{"compound": "gas-phase reaction Si(CH3)3(OCH3) + Si(OOH)(OSiH3)3 → Si(CH3)3(OOSi(OSiH3)3) + CH3OH", "system": "second reactant: a molecular model of a hydroperoxide; surface modeled: silica", "method": "PBE0-D3(BJ)//ωB97X-D3(BJ)", "remark": "not checked against measurements", "enthalpy barrier at 298 K with respect to the free reactants on the singlet potential energy surface [kJ/mol]": 81.9}
{"compound": "monoclinic (P21/c) HfO2 with La on 12.5% of the cation sites and compensating vacancies on 3.12% of the O sites, with the dopants clustered on neighbouring sites", "system": "stress-free, Hf28La4O62 cell", "method": "DFT-r2SCAN", "remark": "not checked against measurements", "shortest lattice parameter of the pseudocubic cell [Å]": 5.192, "intermediate edge length of the pseudocubic cell [Å]": 5.202, "length of the longest pseudocubic cell edge [Å]": 5.377}
{"compound": "*IrH(PF3)3 → *Ir(PF3)3 + *H on the Al/Ir-terminated IrAl(110) facet", "method": "r2SCAN+rVV10//rev-vdW-DF2", "remark": "this method puts whole depositions too far uphill", "reaction energy with each species adsorbed separately [eV]": -0.16}
{"compound": "NiAs-type palladium antimonide", "system": "after r2SCAN structural relaxation", "method": "LAK", "ρλ along the a axis at constant λ [×10⁻¹⁶ Ω m²]": 10.6, "product of bulk resistivity and electron mean free path for current along c, with constant mean free path [×10⁻¹⁶ Ω m²]": 10.2, "ρ×λ figure of merit (constant mean free path, from the isotropic average of the conductivity tensor) [×10⁻¹⁶ Ω m²]": 10.5}
{"compound": "ZnO(10-10) (wurtzite, P6_3mc, bare surface)", "system": "reaction Zn* + ZrCl4(g) → [1 Zr in Zn's place, with 2 Cl adsorbed]* + ZnCl2(g) at a top Zn atom (originally bonded to 3 O), 1.34 nm² supercell", "method": "HSE06-D3(BJ)//r2SCAN+rVV10", "remark": "not checked against measurements", "conversion reaction energy [eV]": -3.01}
{"compound": "gaseous SbCl2", "method": "PBE0-D3(BJ)", "permanent electric dipole moment [D]": 2.43, "E_HOMO [eV]": -6.36, "computed HOMO-LUMO energy gap [eV]": 3.00, "zero point energy [kJ/mol]": 5.2, "S° at T = 298 K [J/(mol K)]": 310, "harmonic ν̃ of the most intense IR band [cm⁻¹]": 361}
{"compound": "SiBrCl on tetragonal WSi2(112) with Si termination", "method": "RPBE//rev-vdW-DF2", "remark": "the same calculation in rev-vdW-DF2 missed its lab check", "formation energy (gas-phase reference states: HCl, SiH4, HBr, H2) [eV]": -1.58}
{"compound": "B-for-Sn substitution in a freestanding 1T-phase SnS2 monolayer", "method": "DFT-HSE06", "remark": "not checked against measurements", "formation energy when neutral (from α-B and α-Sn) [eV]": 2.25}
{"compound": "Wulff shape of tetragonal (P42/nmc) ZrO2", "system": "indexed on the primitive cell, with water at a chemical potential of -1.0 eV from a free molecule's energy at 0 K, built from the faces (001), (100), (101), (110), (112)", "method": "r2SCAN+rVV10", "remark": "not checked against measurements", "area share of the (101) faces [%]": 26, "area share of the (001) faces [%]": 1, "area share of the (110) faces [%]": 30, "area share of the (100) faces [%]": 5, "area share of the (112) faces [%]": 38}
{"compound": "amorphous InGaZnO_x (In/Ga/Zn molar ratio 3/1/1)", "system": "In atom (bonded to 5 O; 3.83 Å from the defect) at interstitial H (charge -1; as H on metal; nearest metals In at 1.8 Å, In at 2.2 Å, Ga at 2.6 Å, In at 2.8 Å and In at 3.4 Å)", "method": "DFT-r2SCAN", "remark": "such values missed their lab check, which had only other elements; a learned potential made the glass; usually not the lowest form at this charge; includes a lasting rearrangement of the glass", "¹¹⁵In C_Q [MHz]": 193, "EFG asymmetry parameter η": 0.21}
{"compound": "the gas-phase dissociative ionization e⁻ + SnCl(OH)3 → Sn(OH)3 + Cl⁺ + 2 e⁻", "method": "r2SCAN-D4//ωB97X-D3(BJ)", "remark": "not checked against measurements", "minimum energy thermochemically required for the reaction at 0 K [eV]": 16.67}
{"compound": "single Cs atom on unsupported 1H-phase MoS2 monolayer with one Mo atom removed", "method": "RPBE on r2SCAN+rVV10 geometries", "remark": "not checked against measurements", "ΔE‡ for passage through the sheet, relative to the landing site [eV]": 6.06}
{"compound": "surface reaction Al(CH3)3Cl(ads) + Rh(PF3)2(ads) → Rh(CH3)(PF3)2(ads) + Al(CH3)2Cl(ads) on Rh(211)", "method": "r2SCAN+rVV10//rev-vdW-DF2", "remark": "this method puts whole depositions too far uphill; a pose with a barely broken bond is lower; the slab's lower magnetic state isn't used", "reaction energy with each species adsorbed separately [eV]": -1.08}
{"compound": "Ir/Ir(111), single adatom at an A-type step with alternating Ir and Mn edge atoms", "method": "transition-state theory on PBEsol", "remark": "the same calculation in r2SCAN+rVV10 missed its lab check on barriers; the adatom is metastable, as it's lower once it enters or rearranges the surface; the added element's arrangement is assumed", "per-path rate constant for interlayer hopping down the step at 25 °C [s⁻¹]": 0.0082, "per-path rate constant for interlayer hopping down the step at 100 °C [s⁻¹]": 6.5, "per-path rate constant for interlayer hopping down the step at 250 °C [s⁻¹]": 13000, "per-path rate constant for interlayer hopping down the step at 400 °C [s⁻¹]": 910000}
{"compound": "a-Ta2O5 with a surface OH coverage of 4.7 per nm²", "system": "bis(ethylcyclopentadienyl)ruthenium adsorbed on a full inhibitor layer of acetylacetone (enol) (bound by Hacac + OH* → C5H7O2* + H2O; 3.1 per nm²), less one molecule per cell,, in-plane cell area 1.27 nm², pressure of the gas 10 Pa", "method": "transition-state theory on rev-vdW-DF2//r2SCAN+rVV10", "remark": "not checked against measurements; one patch of a glass that a learned potential made; the slab has a lower form; with estimated vibrations", "log10 θ_eq of the intact molecule at 250 °C, neglecting reactions": -5.8}
{"compound": "Ir3LuB2", "space_group": "P6/mmm", "system": "after r2SCAN structural relaxation", "method": "PBEsol + Boltzmann transport with a constant mean free path", "remark": "the same calculation in r2SCAN missed its lab check; the mean Hall coefficient's sign depends on the scattering that is assumed; so anisotropic that a polycrystal's value can lie far from the mean", "normal Hall coefficient at 295 K (low field along a, negative for n-type conduction) [×10⁻¹⁰ m³/C]": 0.975, "low-field ordinary Hall coeff. (295 K, B ∥ c, n-type negative) [×10⁻¹⁰ m³/C]": -6.83, "direction-averaged initial slope dρ_H/dB of the ordinary Hall resistivity at 295 K (negative if electron-like) [×10⁻¹⁰ m³/C]": -1.63}